Computed values

Compound  Symmetry  Case  Functional  Remark  Result
Nb$_{6}$Cu$_{3}$Ag  Amm2, orthorhombic  -  hybrid DFT (HSE06)  -  volume per atom 16 A^3/atom
SrMg2Ti2O7  Imm2  at 8 GPa  DFT (r2SCAN)  -  cell parameter a 3.922 Å; unit-cell edge length b 16.27 Å; c-axis length 3.964 Å; density 4.515 g cm⁻³; mean nearest-neighbor separation 1.977 Å; shortest center-to-vertex distance in the Mg coordination polyhedron 1.977 Å
Ge$_{2}$SnS$_{2}$Se  P3m1, trigonal  -  HSEsol  -  volume per atom 22 A^3/atom
Pd6Au2Mg3Cd  I4mm  -  DFT (r2SCAN)  -  enthalpy of formation -0.5 eV atom⁻¹
Cd$_{4}$Zn$_{2}$Se$_{5}$Te  P3m1, trigonal  pressure: 2 GPa  DFT-PBEsol  -  volume per atom 26 A^3/atom
β-yttrium pyrosilicate  -  -0.75% (100) biaxial strain  DFT (r2SCAN)  -  static relative permittivity 9
Hf$_{3}$CO$_{2}$  Immm, orthorhombic  +2% (001) biaxial strain, out-of-plane dimension fixed  CHGNet 0.3.0 (machine-learned potential)  without LO-TO splitting  ω$_{max}$(Γ) 593 1/cm
ThNBr  P4/nmm  -1.5% biaxial strain in the (001) plane, other dimensions held  DFT-PBEsol  doubtful: it relaxed to a cell whose proportions differ from the given one's by over 8%; without LO-TO splitting  ω$_{max}$(Γ) 569 1/cm
NbRuBi  F$\bar{4}$3m, cubic  -  PET-MAD-S 1.6 (machine-learned potential)  -  polycrystalline longitudinal elastic wave velocity v$_{l}$ 4.619 km/s; transverse sound velocity v$_{t}$ of the polycrystalline aggregate 2.132 km/s; Debye temperature (elastic) 261.3 K
Mg3Zn2S4Te  P1  -  DFT-PBEsol  -  enthalpy of formation -1.0 eV atom⁻¹
CsCl-type RhIn  Pm$\bar{3}$m, cubic  -1.6% (110) biaxial strain  DFT (LDA)  -  frequency of the lowest Γ-point optical mode (negative values denote imaginary frequencies) 173.8 1/cm
ordered Ge$_{0.375}$Si$_{0.625}$  R3m, rhombohedral  -  GFN1-xTB (tight binding)  -  volume per atom 23 A^3/atom
ScPd$_{2}$Zn  P4/mmm, tetragonal  -  PET-OMat-S (machine-learned potential)  without LO-TO splitting  ω$_{max}$(Γ) 213 1/cm
Sn$_{3}$Se$_{4}$Te$_{2}$  P$\bar{3}$m1, trigonal  under uniaxial strain of +0.8% in the [11$\bar{2}$0] direction  r²SCAN+D3(BJ)+SOC  -  average DOS within approximately ±0.2 eV of the Fermi level 0.148 states/eV per atom
MgTl$_{2}$SiSe$_{4}$  I$\bar{4}$2m, tetragonal  +1% (001) biaxial strain  DFT-PBEsol  -  computed E$_{g}$ 0.5 eV
HfSn2  Cmcm  -2.25% biaxial strain in the (001) plane  DFT-PBEsol  without LO-TO splitting  ω$_{max}$(Γ) 178 1/cm
Cs$_{2}$LiIrCl$_{6}$  Fm$\bar{3}$m, cubic  -  PET-MAD-S 1.6 (machine-learned potential)  -  K$_{0}$ 26 GPa
Co$_{2}$FeZn  P4/mmm, tetragonal  -  DFT-PBEsol  without LO-TO splitting  ω$_{max}$(Γ) 306 1/cm
SrYCuSe$_{3}$  Cmcm, orthorhombic  -  vdW-DF-cx  -  directionally averaged hole effective mass (harmonic mean) 0.484 mₑ
ordered Ti$_{0.25}$Hf$_{0.25}$Zr$_{0.5}$  P4/mmm, tetragonal  -  mBEEF  -  average DOS within approximately ±0.2 eV of the Fermi level 1.532 states/eV per atom; average v$_{F}$ 3.806 10⁵ m/s
CaMg$_{5}$Sb$_{4}$  P$\bar{3}$m1, trigonal  -  DFT (r2SCAN)  -  Debye temperature (elastic) 259.3 K
Cs2SiS3  C2/m  -  DFT (r2SCAN)  -  mean interatomic distance between silicon and its 4 nearest neighbouring atoms 2.143 Å
AgZnSn  F$\bar{4}$3m, cubic  -  DFT (r2SCAN)  -  average DOS within approximately ±0.2 eV of the Fermi level 0.335 states/eV per atom; average v$_{F}$ 11.84 10⁵ m/s; Drude plasma energy ħω_p averaged over directions 7.852 eV; product of resistivity and electron mean free path, averaged over directions 10.03 10⁻¹⁶ Ω m²
Ti$_{6}$Al$_{3}$C$_{2}$N  Cm, monoclinic  -1.2% (010) biaxial strain  DFT (r2SCAN)  without LO-TO splitting  ω$_{max}$(Γ) 705 1/cm